First-principles data

## Ba₂SeTe (#166)
DFT-r2SCAN results
lowest optical-branch frequency at the BZ center (negative for an imaginary mode): 70.39 cm^-1
ε∞ (isotropic average): 5.079
mean κ_lat (T = 300 K): 4.813 W/(m K)
phonon thermal conductivity perpendicular to the c-axis at 300 K: 4.613 W/(m K)
lattice thermal conductivity κL along c at 300 K: 5.215 W/(m K)
isotopically pure lattice thermal conductivity κ_pure at 300 K, averaged over x, y and z: 4.912 W/(m K)